Simulation summary

crystal	space group	case	theory	remark	result
4H-SiC (P63mc) with Ge on 2.78% of the Si sites (1.3×10²¹ cm⁻³)	-	periodic array of neutral dopants, site beside 4 C (hexagonal), at the undoped r2SCAN lattice, site symmetry 3m, no spin-orbit coupling	HSE06 on r2SCAN geometries	not checked against measurements	calculated band gap Eg of the undoped host 3.137 eV
a-Ni5Al3	-	melt-quenched	DFT (PBEsol)	a learned potential made the glass	typical dNN(Al–Al) 2.67 Å; typical separation between each Al atom and its closest Ni atom 2.34 Å; typical dNN(Ni–Ni) 2.39 Å
Ti at the Ru(0001)/N-terminated wurtzite AlN(000-1) coincidence interface	-	substituting on the most open Ru site, one solute atom per 0.76 nm², matched at 4:3 surface cells, rotated by 30°, AlN strained by 0.5% and 0.5%	DFT (r2SCAN)	not checked against measurements; an idealized interface, with no sites tried inside the AlN	E_seg vs. substitutional solute in bulk Ru (E_seg < 0: segregation favored) -1.77 eV
a-In–Ga–Zn–O with cation ratio In:Ga:Zn = 10:1:1	-	In atom (bonded to 5 O at 2.04 to 2.33 Å), defect-free, quenched sample 4	LAK on r2SCAN geometries	such values missed their lab check, which had only other elements; a learned potential made the glass	C_Q(¹¹⁵In) 172 MHz
InGaZnO4 (amorphous, quench rate = 3 K/ps)	-	O atom (bonded to 1 Ga and 3 Zn; 3.46 Å from the defect) at an O vacancy holding one H (charge +1; as H on metal; the missing O was bonded to 2 In and 1 Zn; nearest metals Zn at 2.1 Å, In at 2.1 Å, In at 2.1 Å, Ga at 3.0 Å and Zn at 3.5 Å)	HSE06 on r2SCAN geometries	such values missed their lab check; a learned potential made the glass	NQCC C_Q for ¹⁷O 3.70 MHz
ZrI2⁻ + O dissociation channel of electron attachment to an isolated ZrOI2 molecule	-	-	B2GP-PLYP-D3(BJ)//ωB97X-D3(BJ)	not checked against measurements; a ground state's spin is unsure	thermochemical threshold Eth(0 K) 6.16 eV
wurtzite Al0.83Sc0.17N doped with 4.17% La on the cation sites	-	stress-free, one quasi-random Al38Sc8La2N48 cell, uniform polarization reversal through the layered hexagonal structure	r2SCAN+rVV10	this method missed its lab check; real films switch at far lower fields	theoretical intrinsic coercivity from the steepest slope of the polarization-reversal path, forward 24.1 MV/cm; Ec (intrinsic, max. path slope, backward) 24.4 MV/cm
bare Si(001)-2×1 surface	-	reaction Ga(CH3)3(g) → Ga(CH3)2* + CH3* (dissociative adsorption; the two halves go to the two atoms of one dimer) at whichever two nearby dimer atoms give the lowest path (bare Si and bare Si), 2.36 nm² cell	r2SCAN+rVV10	-	zero-point vibrational energy (ZPVE) correction to the adsorption energy of the reactant before it reacts 0.02 eV; ZPE(product) − ZPE(separated reactants) 0.07 eV
H3PO4-induced scission of the Ge–O linkage of GeH3-OH in the aqueous phase	-	3 further explicit waters, etchant at 1 mol/L, associative path	ωB97M-V/SMD//B3LYP-D4	this method missed its lab check; the change with temperature is unreliable	free energy of activation ΔG_act (80 °C, max. rise from reactants or any prior minimum) 64.0 kJ mol⁻¹; lg(k/s⁻¹) per bond from Eyring theory at 80 °C and c(etchant) = 1 mol/L 3.4; free energy of activation ΔG_act (160 °C, max. rise from reactants or any prior minimum) 78.4 kJ mol⁻¹; lg(k/s⁻¹) per bond from Eyring theory at 160 °C and c(etchant) = 1 mol/L 3.5
[110] asymmetric tilt GB, 90.0°, (-1 1 0)/(0 0 -1), in fcc Cu	-	-	LAK + Landauer transport	the same calculation in r2SCAN missed its lab check	resistance–area product (RA) 0.172 fΩ m²; average probability that an electron coming from the (-1 1 0) grain is reflected 18.3 %; average probability that an electron coming from the (0 0 -1) grain is reflected 14.3 %; G/A (Landauer) 0.9501 ×10¹⁵ S/m²
polar Pca2₁ phase of HfO2 with 6.25 cat.% In and compensating vacancies on 1.56% of O sites	-	stress-free, one quasi-random Hf30In2O63 cell, single domain, axis 1 the long one and 3 along the polarization as counted from fluorite	DFT-LDA	not checked against measurements	elastic constant C44 89 GPa; elastic constant C55 91 GPa; elastic constant C66 127 GPa
SnF4(001)	-	ligand transfer F* + Si(CH3)4 → CH3* + SiF(CH3)3, which hands CH3 to a top Sn atom (originally bonded to 6 F), 1.65 nm² cell	HSE06-D3(BJ)//r2SCAN+rVV10	not checked against measurements	reactant adsorption energy before reaction (negative means binding) -0.30 eV; ΔE_rxn (separated reactants → separated products) -1.59 eV
appearance of F⁺ from gaseous BaF2 under electron impact (co-products: BaF + 2 e⁻)	-	-	r2SCAN-D4//ωB97X-D3(BJ)	not checked against measurements	thermochemical threshold Eth(0 K) 23.59 eV
electron-impact fragmentation of C2H3 gas into the cation C2H2⁺ and the atomic anion H⁻	-	parent molecule: vinyl radical	PBE0-D3(BJ)//ωB97X-D3(BJ)	not checked against measurements	thermochemical threshold Eth(0 K) 12.28 eV
α-Al2O3	R-3c, no. 167	interstitial S diffusion, path: the lowest for long-range travel, charge +2	DFT (PBEsol)	not checked against measurements	migration barrier Em 2.20 eV
slab model of the orthorhombic Pca21 ZrO2 (010) surface (free-standing, 2 cation layers)	-	polar axis c, bare	LDA on r2SCAN+rVV10 geometries	not checked against measurements; the film left that phase as it relaxed, and what it became depends on the search	slab energy in excess of the bulk crystal divided by the total area of both surfaces 1.545 J/m^2; excess energy over the monoclinic bulk crystal (space group P21/c) 1333.1 meV per cation; magnitude of the vacuum-level step across the film 0.00 eV